First-principles data

r2SCAN molecular dynamics run on rearranged amorphous InGaZnO4 with OH, then modified by replacing OH with Br (3.4 per nm²), recoil ejection of Zn from the surface, Zn kicked along the outward surface normal with 13.34 eV, bonded by 3 Zn-O and 1 Zn-Br bonds, 1.80 Å beneath the topmost atom, 1.16 nm² supercell, T = 0 K, single trajectory (remark: a learned potential made the glass) finished: maximum attractive force on the departing Zn atom = 4.14 eV/Å, Zn rise at F_max = 1.14 angstrom, ejection angle from the surface normal as the Zn clears the surface = 70 °, kinetic energy of the outgoing zinc atom transverse to the surface normal as it comes free = 0.99 eV, E_kin of the slab at the instant the ejected Zn clears the surface = 1.66 eV, maximum atomic displacement in the slab as the Zn atom clears the surface = 2.31 angstrom
LDA run on polar orthorhombic (Pca21) ZrO2, clamped to the polar phase's (011) plane at -2% biaxial strain, in its own lowest orientation (remark: not checked against measurements) finished: energy relative to the polar o-phase (Pca2_1) film = 0.0 meV per formula unit
r²SCAN run on beryllium telluride (111) surface in F-43m, slab thickness 19.6 Å, 1×1 cell, relaxed, interplanar spacing at the cleavage plane 2.45 Å, terminations Be and Te, Te side, outermost Te site (remark: may depend on the slab's thickness) finished: vertical shift from the bulk lattice site (positive towards the vacuum) = 0.18 angstrom, in-plane shift Δr∥ from the bulk lattice site = 0.00 angstrom, net Bader charge = -1.18 e, shortest tellurium-beryllium distance = 2.501 angstrom, on-site magnetic moment m = 0.00 Bohr magnetons
harmonic transition-state theory on optB88-vdW//rev-vdW-DF2 run on reaction SiH3Cl* → SiH3* + Cl* on Si-terminated tetragonal MoSi2(112) precovered with 9.7 CO per nm², surface cell area 1.24 nm² (remark: the same calculation in rev-vdW-DF2 missed its lab check on clean surfaces' barriers; the layer has a lower arrangement that the search missed; the surface itself rearranges; counts from the reactant's rearranged layer; the top may be too high, as its layer is in a higher form than the reactant's; may include a further rebuilding of the surface; only an estimate, as no saddle converged) finished: common logarithm of the reaction probability per surface collision from the gas phase at 300 °C, layer blocking not included = -18.8
r2SCAN+rVV10 run on polar orthorhombic (Pca21) Hf0.5Zr0.5O2 with Y on 9.38% of the cation sites and V on 9.38% of the cation sites, stress-free, one quasi-random Hf13Zr13Y3V3O64 cell, uniform polarization reversal with the polar and spacer layers swapping roles (remark: the polar phase is strongly distorted) finished: transition-state volume per cation = 34.08 Å3, theoretical band-gap energy (at the transition state) = 2.37 eV
PBE0-D3(BJ)/SMD//B3LYP-D4 run on reaction Si(OH)2F-OSiH3 + HF + H3PO4 (aq, Si-O cleavage, SiO2 cluster model), 3 extra explicit H2O, [preassociated etchant] = 1 M, associative mechanism (remark: this method missed its lab check) finished: relative free energy of the product complex (PC) at 25 °C, with the sum of the isolated reactants set to zero = 13.3 kJ/mol
r2SCAN+rVV10//rev-vdW-DF2 run on elementary step SiBrCl2* → SiCl2* + Br* on the Si-terminated (210) surface of HfSi (cell with b < c < a) (remark: not checked against measurements) finished: reaction energy for separately adsorbed reactants and products = -0.27 eV
RPBE run on bcc Mo symmetric tilt Σ9 (221)/[1-10] GB with Mn solute, Γ = 1/0.89 atoms/nm² (remark: the same calculation in r2SCAN missed its lab check) finished: solute segregation energy to the lowest-energy site from a substitutional site in bulk Mo (negative if bound) = -1.11 eV
RPBE run on diffusion of the Al vacancy along the coincidence interface of IrAl(110) with O-terminated α-quartz SiO2(0001), matched at 10:6 surface cells, rotated by 0°, SiO2 strained by 1.4% and -0.6% (remark: the same calculation in r2SCAN missed its lab check; an idealized interface) finished: [001] migration barrier = 2.42 eV, [1-10] migration barrier = 1.93 eV, lowest-direction migration energy relative to bulk = -0.29 eV, migration barrier in the easiest direction minus the bulk's, plus the segregation energy = 1.14 eV
LAK on r2SCAN geometries run on amorphous ternary oxide containing indium and zinc in a mole ratio of 5 to 1, Zn atom (bonded to 4 O; to 5 O without the defect; 3.13 Å from the defect) at an O vacancy (charge 0; the missing O was bonded to 4 In; nearest metals In at 1.9 Å, In at 2.3 Å, In at 2.5 Å, In at 2.7 Å and Zn at 3.1 Å) (remark: such values missed their lab check; a learned potential made the glass; it may ionize in a larger cell) finished: C_Q (e²qQ/h) of ⁶⁷Zn = 45.9 MHz
GGA-PBEsol run on platinum in Fm-3m, single B-step kink (close-packed step, triangular microfacet) on (111), averaged over platinum atoms having 9 neighbors within a 3.32 Å radius, from high-index (9 11 5) without reconstruction, 6.9 Å between kinks, terraces of width 8.0 Å finished: outward relaxation perpendicular to the vicinal surface relative to the bulk-terminated position = 0.01 angstrom, mean signed deviation of bond lengths from their bulk values = -0.8 %, centre of the occupied d band (εd − EF) = -2.84 eV
GGA-PBEsol run on Cl diffusion along the coincidence interface of Cu(111) with Al-terminated wurtzite AlN(0001), coincidence-site match of 13:9 surface cells, θ = 13.9°, AlN strain -2.2%, -2.2% (remark: the same calculation in r2SCAN missed its lab check; an idealized interface) finished: relative stability of substitutional Cl (energy above the lowest-energy Cl state there) = 0.00 eV, energy of the Cl–vacancy complex on Cu sites above the most stable Cl configuration there = 0.61 eV, excess energy of interstitial or interstitialcy Cl over the most favorable Cl state there = 1.66 eV
harmonic transition-state theory on optB88-vdW//rev-vdW-DF2 run on Langmuir–Hinshelwood reaction between Al(N(CH3)2)2* and RuF5* yielding Al(N(CH3)2)2F* and RuF4* on the Al/Ru-terminated RuAl(110) slab (remark: the same calculation in rev-vdW-DF2 missed its lab check on barriers; a lower path, on which other bonds change too, may exist) finished: log10 of the forward rate constant in s⁻¹ at 200 °C, per site at unit coverages = 9.0, log10 of the forward rate constant in s⁻¹ at 300 °C, per site at unit coverages = 9.7, log10 of the forward rate constant in s⁻¹ at 400 °C, per site at unit coverages = 10.2, lg(k_rev/s⁻¹) at 300 °C, site-normalised, unit coverages = -8.5
collision-limit rate theory on PBE0-D3(BJ)//ωB97X-D3(BJ) run on the gas-phase insertion HfI4 + SiF2 → Hf(SiF2I)I3 (remark: the same calculation in ωB97M-V missed its lab check on rates; no saddle was found, and the real rate may be far lower; may be far slower at low pressure; the bond is only partly broken in the product) finished: log10 rate constant (upper bound, cm3 molecule-1 s-1, 100 °C, high-P limit) = -9.5, log10 rate constant (upper bound, cm3 molecule-1 s-1, 200 °C, high-P limit) = -9.5, log10 rate constant (upper bound, cm3 molecule-1 s-1, 300 °C, high-P limit) = -9.5, log10 rate constant (upper bound, cm3 molecule-1 s-1, 400 °C, high-P limit) = -9.8
DD-r2SCAN run on bixbyite indium sesquioxide in Ia-3, Zn_{In}, 6-coordinate In site, mean In–O bond length 2.19 Å, spin-only moments 1 μB (charge 0) and 0 μB (charge -1), charge 0 in a higher-lying local minimum (remark: the same atoms are lower as another defect) finished: (0/−1) CTL above the VBM = 1.30 eV, (0/−1) CTL below the CBM = 2.22 eV
ωB97X-D3(BJ) run on gaseous SiH(CH3)(N(CH3)2)2 finished: permanent electric dipole moment (μ) = 0.66 D
r2SCAN ΔSCF on r2SCAN+rVV10 geometries run on bare Al(111), surface Al atom (bonded to 7 Al, and to Cl and W of the adsorbate; 0.3 Å above the adsorbate-free surface's top heavy atom) beside the adsorbed product of the step WCl5 → WCl4* + Cl*, coverage 0.91 per nm² (remark: its lab check passed, but had no case like this; the product may have lower forms) finished: Al 2p3/2 core-level binding energy relative to EF (calibrated against one experimental peak) = 73.39 eV, ΔBE(Al 2p3/2) vs. the substrate peak = 0.74 eV, initial-state part of BE(Al 2p3/2) − BE(substrate Al 2p3/2) = 0.51 eV, screening component of the substrate-referenced aluminum 2p3/2 binding-energy shift = 0.23 eV
r²SCAN run on amorphous ternary oxide containing gallium and zinc in a mole ratio of 1 to 5, O atom (neighbours Ga at 1.91 Å (which has 3 O), Zn at 2.01 Å (4 O), Zn at 2.09 Å (4 O), Zn at 2.11 Å (4 O); 3.04 Å from the defect) at an O vacancy holding one H (charge 0; as H on metal; the missing O was bonded to 1 Ga and 2 Zn; nearest metals Ga at 1.6 Å, Zn at 1.9 Å, Zn at 1.9 Å, Zn at 2.9 Å and Ga at 3.2 Å) (remark: not checked against measurements; a learned potential made the glass; it may ionize in a larger cell; this form is never the stable one in HSE06) finished: ¹⁷O isotropic hfcc = -54.1 MHz, smallest-magnitude principal value of the ¹⁷O hyperfine tensor = -42.9 MHz, intermediate-magnitude ¹⁷O A-tensor principal component = -43.3 MHz, ¹⁷O hyperfine coupling Azz (largest-magnitude principal value) = -76.1 MHz
DD-RSH-CAM run on ordered Mg0.5Zn0.5O in Pmc21, Pb_{Mg}, chemically ordered alloy finished: PL FWHM (300 K, hole capture, initial charge +1) = 0.71 eV
r2SCAN+rVV10//rev-vdW-DF2 run on RhO(CHD)(ad) → RhO(ad) + CHD(ad) on rhodium (100), chd: 1,3-cyclohexadiene (remark: this method puts whole depositions too far uphill) finished: reaction energy for separately adsorbed reactants and products = -0.08 eV
HSE run on rhombohedral lanthanum aluminum oxide in R-3c, F_{O}-Vac_{La}, charge-state-specific ground-state geometry (remark: rough, as the host's stress is far from linear; it may have changed its form; not checked against measurements) finished: change in defect formation energy at -2% biaxial strain in the (001) plane for charge state -2, with the Fermi level at the VBM = -69 meV, formation enthalpy change of the defect in charge state -2 with uniaxial loading along [100] to +1% strain, preferred orientation, Fermi energy at the valence-band edge = -65 meV
PBEsol on HSE06 geometries run on amorphous HfO2 on an amorphous SiO2 substrate, O vacancy with added F (charge +1; 1.2 Å into the amorphous HfO2 from the interface; nearest its centre are F at 0.0 Å, Hf at 2.1 Å and Hf at 2.2 Å) in a stack (remark: atoms' shifts narrowly missed their lab check; one small model of the interface; includes a wider rearrangement of the stack) finished: defect-induced O 1s BE shift without final-state effects (one atom 2.9 Å from the defect center, lower signed value of the 2 site types there) = -0.14 eV, initial-state O 1s BE shift due to the defect for the atom with the higher of 2 distinct values 2.9 Å from its center = 0.37 eV, defect-induced initial-state ΔEB(O 1s) for one atom at a distance of 3.0 Å from the defect center = -0.15 eV, defect-induced initial-state ΔEB(O 1s) for one atom at a distance of 3.1 Å from the defect center = 0.01 eV, defect-induced O 1s BE shift without final-state effects (one atom 3.2 Å from the defect center, lower signed value of the 2 site types there) = 0.14 eV, initial-state O 1s BE shift due to the defect for the atom with the higher of 2 distinct values 3.2 Å from its center = 0.33 eV
HSE06 ΔSCF on r2SCAN+rVV10 geometries run on α-cristobalite SiO2(101) with 4.9 single silanols per nm², C atom (in a molecule with no bond to the surface; bonded to 3 H and N; one of 10 alike) of intact adsorbed Ta(NMe2)5, coverage 0.61 per nm² (remark: its lab check passed, but had no case like this; at best metastable, as a reacted form is lower) finished: C 1s binding energy (referenced to the vacuum level of the adsorbate-free surface, calibrated to one measured line) = 290.54 eV
HSE06-D3//r2SCAN+rVV10 run on ZrCp(NMe2)3 adsorbed on bare In0.5Ga0.5As(110), non-dissociative adsorption, θ = 0.51 nm⁻² (remark: the same calculation in r2SCAN+rVV10 missed its lab check; the alloy is an ordered stand-in) finished: adsorption energy, negative when adsorption is favourable = -1.83 eV
transition-state theory on r2SCAN+rVV10 with RPBE's prefactor run on a single Zr adatom at a close-packed step of Ni(100) (remark: this method missed its lab check on barriers; the adatom is metastable, as it's lower once it enters or rearranges the surface; the prefactor is assumed, and may be tenfold off) finished: kex,down per path (T = 25 °C) = 940 s⁻¹, kex,down per path (T = 100 °C) = 71000 s⁻¹, kex,down per path (T = 250 °C) = 9.9e+06 s⁻¹, kex,down per path (T = 400 °C) = 1.5e+08 s⁻¹
r2SCAN with a full core hole run on amorphous ternary oxide containing indium and gallium in a mole ratio of 1 to 5, O atom (neighbours Ga at 1.85 Å (which has 4 O), Ga at 1.92 Å (5 O), Ga at 1.94 Å (4 O)), no defects, quench #2, broadening = 1 eV, energy calibrated to expt. ZnO peak (remark: such values missed their lab check; a learned potential made the glass) finished: leading-edge position of the O K-edge XAS at σ_abs = 0.25 Mb = 532.94 eV, center of gravity of the O K-edge absorption from 528 to 548 eV = 539.12 eV, energy of the 1st of 3 peaks in the oxygen K-edge X-ray absorption spectrum = 534.5 eV, position of the 2nd of 3 oxygen K-edge absorption peaks = 542.6 eV, position of the 3rd of 3 oxygen K-edge X-ray absorption peaks = 545.5 eV
r²SCAN run on zinc telluride in F-43m, (112) antiphase boundary, laterally translated relative to the ideal structure, mean value for the two inequivalent boundaries finished: dilatation normal to the fault plane = 0.266 angstrom
transition-state theory on r2SCAN+rVV10 run on β-Si3N4(0001) surface with 6.0 NH2/nm² and 6.0 NH/nm², reaction N-SiF3* + NH3 → N-SiF2(NH2)* + HF (co-reactant's ligand exchange; following N-H* + SiF4 → N-SiF3* + HF; the grafted Si is bonded to one NH of the surface), 1.50 nm² supercell (remark: this method missed its lab check on barriers; the products lie above the transition state) finished: log10 of the rate constant (s⁻¹) for reaction from the adsorbed state at 300 °C = 6.5, log10 of the rate constant (s⁻¹) for reaction from the adsorbed state at 400 °C = 7.5
rev-vdW-DF2 run on reaction Zr(N(CH3)2)3(Cp)* + H* → Zr(N(CH3)2)3* + CpH* on Al-terminated D023-ZrAl3(110) (remark: a lower path, on which other bonds change too, may exist) finished: d(Zr–C) at the transition state for the bond being cleaved = 2.44 angstrom, d(C–H) at the transition state for the incipient bond = 1.44 angstrom, imaginary frequency of the transition state (magnitude, rigid slab) = 968 1/cm, net QTAIM charge on the adsorbate in the transition state = -1.28 e, ZPE difference between transition state and initial state = -0.02 eV
HSE06 ΔSCF on r2SCAN geometries run on β-Ga2O3 in C2/m, Al on Ga's site next to Sn on Ga's site, charge +1, on the Ga site with 6 O at 1.94 to 2.07 Å, atom: Sn with 6 O at 2.01 to 2.11 Å, part of the defect (remark: such values missed their lab check, which had only other elements) finished: Sn 3d core-level binding energy shift relative to substitutional Sn on the Ga site in charge state +1 = 0.03 eV
r2SCAN with semicore states run on a-InGaZnO (In:Ga:Zn = 1:3:2), In atom (bonded to 5 O at 2.05 to 2.24 Å), melt-quench model no. 8, without defects (remark: such values missed their lab check, which had only other elements; a learned potential made the glass; the sign means little, as η is near 1) finished: quadrupole coupling constant C_Q of ¹¹⁵In = 253 MHz
r2SCAN with semicore states run on amorphous ternary oxide containing indium and gallium in a mole ratio of 3 to 1, In atom (bonded to 4 O at 2.03 to 2.08 Å), melt-quench model no. 7, without defects (remark: such values missed their lab check, which had only other elements; a learned potential made the glass) finished: quadrupole coupling constant C_Q of ¹¹⁵In = -260 MHz